{"formula": "rubidium hexachlorotitanate", "sg": "#164", "xc": "RS-DDH", "theoretical smallest direct gap [eV]": 4.682}
{"formula": "Ga2MgZr", "sg": "#123", "xc": "MACE-MPA-0 (machine-learned potential)", "formation energy [eV/atom]": -0.46}
{"formula": "AuGaNSr2", "sg": "#123", "xc": "PET-OMat-S (machine-learned potential)", "elastic constant C44 [GPa]": 22.92, "Poisson's ratio (Hill average)": 0.281, "longitudinal speed of sound in a polycrystal [km/s]": 3.436, "transverse speed of sound in a polycrystal [km/s]": 1.897, "elastic Debye temperature [K]": 220.0}
{"formula": "Ni2RhTa", "sg": "#123", "xc": "MS-PBEl", "theoretical band gap [eV]": 0.00}
{"formula": "AgInGeO4", "sg": "I-4", "xc": "TASK", "mean electron effective mass [m_e]": 0.35}
{"formula": "AgAu2Cu3In2", "sg": "#21", "xc": "DFT (r2SCAN)", "lowest optical phonon at the zone centre (negative if imaginary) [cm⁻¹]": 41.02}
{"formula": "NbRu2Ta2W", "sg": "#65", "case": "-1.5% uniaxial strain parallel to [001]", "xc": "DFT (r2SCAN)", "lowest optical phonon at the zone centre (negative if imaginary) [cm⁻¹]": 100.8}
{"formula": "hafnium germanate", "sg": "#47", "xc": "DFT-PBEsol", "theoretical band gap [eV]": 1.17}
{"formula": "AtHg", "sg": "#216", "xc": "DFT-PBEsol", "density of states within about 0.2 eV of the Fermi level [states/eV per atom]": 0.667, "mean Fermi velocity [10⁵ m/s]": 4.541}
{"formula": "Nb5V2", "sg": "#166", "xc": "MACE-MPA-0 (machine-learned potential)", "remark": "without LO-TO splitting", "highest zone-center phonon frequency [cm-1]": 226}
{"formula": "BaGa2Se4", "sg": "Cccm", "xc": "DFT (LDA)", "formation energy [eV/atom]": -1.07}
{"formula": "CuSSe2SnY", "sg": "#9", "case": "biaxially strained by +2.4% in the (100) plane", "xc": "SevenNet-l3i5 (machine-learned potential)", "energy relative to the unstrained cell [meV/atom]": 6.520, "mean in-plane stress, positive in tension [GPa]": 1.732}